B2 cesium chloride, (110) surface, CsCl-terminated, with CsCl beneath, from the bulk band edges
functional: HSE06
electron affinity: -0.03 eV

Rb2AgAlAs2 (Ibam, No. 72)
functional: r2SCAN+rVV10
formation energy from the elements: -0.55 eV atom⁻¹

GST124 (R3m, No. 160), H interstitial defect (H_{i}), at the allowed chemical potentials that minimize its formation energy
functional: r2SCAN+rVV10 with HSE06 band edges
remark: further charges may be stable
defect formation enthalpy with the Fermi energy at midgap: 1.57 eV

arsenopyrite-type RuSbS, (100) surface, S-terminated, with Ru beneath
functional: r²SCAN
mean of the two principal surface stresses (tension positive): -0.3 N/m

stannite Ag2CdSnSe4, (102) surface, Ag2CdSnSe4-terminated, with Ag2CdSnSe4 beneath
functional: r2SCAN+rVV10
calculated energy gap at the surface: 0.14 eV

SrVF5 (P21/c), (001) surface, ending in F over F and F
functional: r2SCAN+U
sphere-integrated magnetisation of the outermost vanadium atoms: 1.50 Bohr magnetons

polar orthorhombic hafnium oxide, Co_{i} migration, charge state 0, unpaired electrons: 1
functional: RPA+ on HSE06's orbitals
remark: this method missed its lab check
ΔEm ([0 0 1] direction): 1.50 eV

Sr8Cu3In4N5 (Immm, No. 71), (011) surface, Sr-terminated, with In beneath
functional: r²SCAN
mean of the two principal surface stresses (tension positive): 1.0 N/m

tetradymite-type Sb2Te2Se (R-3m, No. 166), Sb monovacancy (VSb), at the allowed chemical potentials that minimize its formation energy
functional: r2SCAN+rVV10 with HSE06 band edges
charge-state +1 formation energy (EF at the VB maximum): 1.14 eV
charge-state 0 formation energy (EF at the VB maximum): 0.48 eV
charge-state -1 formation energy (EF at the VB maximum): 0.49 eV
charge-state -2 formation energy (EF at the VB maximum): 0.49 eV
charge-state -3 formation energy (EF at the VB maximum): 0.50 eV

Ba2SrO3 (Fddd, No. 70), (102) surface, BaSrO2-terminated, with Ba2O2 beneath, from the bulk band edges
functional: r²SCAN
ionization potential: 3.30 eV

Ti8S3 (C2/m, No. 12), (001) surface, terminated by S (out of Ti2S), with Ti beneath
functional: r²SCAN
WF: 4.01 eV

CsLiCN2 (P2/c), Zn on Li's site
functional: r2SCAN with HSE06 band edges
unpaired-electron count n_unp at a net charge of +1: 0.00
unpaired-electron count n_unp at a net charge of 0: 1
unpaired-electron count n_unp at a net charge of -1: 0.00

perovskite bismuth indate (Pna21, No. 33), vanadium at the In position, at the allowed chemical potentials that minimize its formation energy
functional: r2SCAN with HSE06 band edges
defect formation enthalpy with the Fermi energy at midgap: 1.17 eV

Ruddlesden-Popper barium orthostannate (I4/mmm, No. 139), (100) surface, Ba2SnO4-terminated, with Ba2SnO4 beneath
functional: r²SCAN
surface energy per unit area: 0.99 J/m^2

calcium thiocyanate (C2/c, No. 15), Cl at the S position (ClS), μi fixed by the host's decomposition phases
functional: r2SCAN with HSE06 band edges
charge-state +1 formation energy (EF at the VB maximum): 1.14 eV
charge-state -1 formation energy (EF at the VB maximum): 4.12 eV

Mg6VO8 (Fm-3m, No. 225)
functional: r2SCAN+U
energy above the convex hull: 25 meV atom⁻¹
D_calc: 3.64 g/cm^3

alpha-quartz silica, N–C complex (NO–CO)
functional: HSE06
remark: C_O–N_O(+3) may not be converged; the host may rearrange around C_O–N_O(+3)
magnetic moment (q = +3): 0 Bohr magnetons

CsDyS4 (P4/nbm, No. 125), S monovacancy (VS)
functional: DD-RSH-CAM
remark: 4f levels left out
(0/2-) defect level above the top of the valence band: 2.02 eV
(0/2-) defect level below the bottom of the conduction band: 0.52 eV

GaAl7N8 (Cm, No. 8), Er at the Ga position (ErGa), at the allowed chemical potentials that minimize its formation energy
functional: r2SCAN with HSE06 band edges
charge-state +1 formation energy (EF at the VB maximum): 1.59 eV
charge-state 0 formation energy (EF at the VB maximum): 2.00 eV
charge-state -1 formation energy (EF at the VB maximum): 7.75 eV

YCuSi (P63/mmc), (0001) surface, ending in CuSi over Y and, on the other side, ending in Y over CuSi
functional: r²SCAN
average surface energy: 1.84 J/m^2
mean tensile surface stress averaged over in-plane directions: 1.7 N/m

La2Si2O7 (C2/m), Cl on O's site, site 8j at 0.23 0.14 0.23, in the growth that favours it most
functional: r2SCAN with HSE06 band edges
defect formation enthalpy with the Fermi energy at midgap: 1.87 eV

MnPaI6 (C2/m, No. 12)
functional: r2SCAN+U+rVV10
E_exf per unit area: 13.3 meV/Å²
E_exf: 84 meV atom⁻¹
ionisation energy of the monolayer: 5.31 eV

HoFe4Al8 (I4/mmm, No. 139), (110) surface, terminated by 2 Al, with 2 Al and 2 Fe beneath
functional: r²SCAN
WF: 4.05 eV

LaCrO4 (P21/c), (011) surface, ending in O over O and LaCr, from the bulk band edges
functional: r2SCAN+U
electron affinity: 4.83 eV